Computed values

Q: What does r2SCAN meta-GGA give for Na7Zn3Cl13 (P63)?
A: The density is 2.25 g/cm³, the energy above competing phases is 57 meV/atom and the cohesive energy is 3.03 eV/atom.

Q: What does r2SCAN meta-GGA give for LuSF (Pnma)?
A: The highest zone-centre line's slope with pressure is -0.85 cm⁻¹ per GPa, the highest zone-centre line's Grüneisen parameter is -0.19, the highest Raman-active line's slope with pressure is -0.85 cm⁻¹ per GPa, the least Grüneisen parameter of a zone-centre line above 50 cm⁻¹ is -0.19, the bulk modulus under hydrostatic pressure is 90 GPa and the highest vibration at Γ, without the longitudinal shift is 395 cm⁻¹.